InGaZnO$_4$ (R3m) containing 1.4×10²¹ cm⁻³ of Tl_Zn defects (11.1% of Zn sites), layered Ga/Zn ordering, periodically repeated neutral impurities, r2SCAN lattice of the pure host crystal, spin-orbit coupling not included by HSE06 on r²SCAN geometries (remark: this method missed its lab check) → calculated electron-induced band gap change in the pristine host (jellium model, equal carrier density) -0.130 eV, blue shift of the absorption edge of the undoped host at the same electron concentration in jellium 1.257 eV, conductivity effective mass of the undoped host with an equal electron concentration in jellium 0.443 m_e, unscreened plasma frequency of the undoped host with the same number of electrons in a jellium background 2.06 eV
bare iridium (111) substrate, band of the Ir-F stretch of F bonded to Ir (mixed with the skeletal bend at B bonded to two F and Ir; one mode per cell) at the reacting site before the step F* + BF2* → BF3 (earlier: BF3 dissociates at its bond to F), 1.0 nm² supercell by rev-vdW-DF2 → average length of the bonds undergoing the stretching vibration 1.990 Å
m-HfO$_2$, Zr-vacancy pair (ZrHf–VO), charge +1, spin 1/2, on the O site with 3 Hf at a mean 2.08 Å, about C1 symmetry, nucleus: O with 4 Hf at 2.10 to 2.29 Å, 6.01 Å from the atom with the most spin by DD-PBE0 on HSE06 geometries → a$_{iso}$(¹⁷O) -12.7 MHz, ¹⁷O anisotropic HFCC A$_{aniso}$ (A∥ = A$_{iso}$ + 2A_aniso) -1.41 MHz, ¹⁷O nuclear quadrupole coupling e²Qq/h -1.04 MHz, atomic spin population (Voronoi partitioning) 0.010 electrons
monoclinic ZrO$_2$, Ca-H pair (Ca$_\text{Zr}$–H$_\text{i}$), charge 0, spin 1/2, about C1 symmetry, nucleus: O with 2 Zr at 2.09 to 2.14 Å, 1 O at 2.30 Å and 1 Ca at 2.50 Å, with the most spin by DD-PBE0 on HSE06 geometries (remark: this charge is never the stable one) → a$_{iso}$(¹⁷O) -49.0 MHz, ¹⁷O anisotropic HFCC A$_{aniso}$ (A∥ = A$_{iso}$ + 2A_aniso) -97.4 MHz, ¹⁷O nuclear quadrupole coupling e²Qq/h -11.0 MHz, atomic spin population (Voronoi partitioning) 0.634 electrons
B1 N1 (F$\bar{4}$3m), vacancy-H pair (V$_\text{B}$–H$_\text{i}$), charge -1, spin 1/2, about Cs symmetry, nucleus: N with 4 B at 1.56 to 1.58 Å, 2.43 Å from the atom with the most spin by HSE06 hybrid DFT → smallest-magnitude principal value of the ¹⁴N hyperfine tensor 4.69 MHz, ¹⁴N A-tensor eigenvalue of intermediate magnitude 4.78 MHz, largest-magnitude principal value of the ¹⁴N hyperfine tensor 12.5 MHz, part of the ¹⁴N hyperfine constant a$_{iso}$ due to core-electron spin polarization -2.38 MHz
bare InAs(110), band of the In-Cl stretch of Cl bonded to In (one mode per cell) at the reacting site after the step MoO2Cl2 → MoO2Cl* + Cl*, 1.6 nm² cell by rev-vdW-DF2 (remark: the product may have lower forms) → harmonic vibrational wavenumber ν̃ 301 cm⁻¹
single Al adatom at a close-packed step of Au(100) by transition-state theory on RPBE with r²SCAN+rVV10's prefactor (remark: the same calculation in r2SCAN+rVV10 missed its lab check on barriers; a lower route may have been missed; a lower site may have been missed) → k$_{hop}$,down per path (T = 25 °C) 0.00031 s⁻¹, k$_{hop}$,down per path (T = 100 °C) 0.61 s⁻¹, k$_{hop}$,down per path (T = 250 °C) 3500 s⁻¹, k$_{hop}$,down per path (T = 400 °C) 420000 s⁻¹
SiH$_3$Cl(ad) → SiH$_3$(ad) + Cl(ad) on Co/Si-terminated CoSi(100) precovered with PF$_3$ at 4.3 × 10¹⁴ cm⁻², 1.17 nm² surface supercell by harmonic transition-state theory on optB88-vdW//rev-vdW-DF2 (remark: the same calculation in rev-vdW-DF2 missed its lab check on clean surfaces' barriers) → 300 °C reverse rate constant per site at unit coverages, log10(k/s⁻¹) 5.1, log10 of the reactive sticking coefficient at 300 °C, neglecting site blocking by the layer -2.0
an extra Cl atom in amorphous Ta4N, mean over cells, no tunneling by PBEsol + harmonic transition-state theory on rescaled r²SCAN geometries and vibrations (remark: not checked against measurements; a most stable site has a host atom moved to another place, and a lower one may have been missed; for H in metallic glasses such barriers are mostly above the measured ones; a learned potential made the glass; may be off by several orders of magnitude) → common logarithm of the diffusion coefficient D (m² s⁻¹) at 25 °C -52.6, common logarithm of the diffusion coefficient D (m² s⁻¹) at 100 °C -43.4, common logarithm of the diffusion coefficient D (m² s⁻¹) at 400 °C -27.1
amorphous Hf0.5Zr0.5O2 on amorphous SiO2, O atom (bonded to 1 Zr at 2.05 Å and 2 Hf at 2.11 to 2.13 Å; 5.1 Å from the defect's centre; 2.8 Å into the amorphous Hf0.5Zr0.5O2 from the interface) at an O vacancy (charge 0; 5.6 Å into the amorphous Hf0.5Zr0.5O2 from the interface) in a stack by PBEsol ΔSCF on HSE06 geometries (remark: atoms' shifts narrowly missed their lab check; one small model of the interface; includes a wider rearrangement of the stack) → ΔBE(O 1s) vs. the interior mean of defect-free amorphous Hf$_{0.5}$Zr$_{0.5}$O$_2$ -0.06 eV, O 1s initial-state shift with respect to the average binding energy in the interior of the amorphous Hf$_{0.5}$Zr$_{0.5}$O$_2$ without the defect -0.12 eV, final-state term in ΔE$_B$(O 1s), taking the interior mean of the defect-free amorphous Hf$_{0.5}$Zr$_{0.5}$O$_2$ as zero 0.06 eV
W (Pm$\bar{3}$n), Zn diffusing interstitially by r2SCAN meta-GGA (remark: this method missed its lab check) → highest saddle-point energy relative to the substitutional solute 6.09 eV
a-Ga-Zn-O (cation ratio Ga:Zn = 1:1), O atom (bonded to 2 Ga and 1 Zn; 3.32 Å from the defect) at an O vacancy (charge +2; the missing O was bonded to 2 Ga and 1 Zn; nearest metals Zn at 2.5 Å, Ga at 2.9 Å, Ga at 2.9 Å, Zn at 2.9 Å and Ga at 3.1 Å) by HSE06 on r²SCAN geometries (remark: such values missed their lab check; a learned potential made the glass; includes a lasting rearrangement of the glass) → nuclear quadrupole coupling constant C_Q of ¹⁷O 4.63 MHz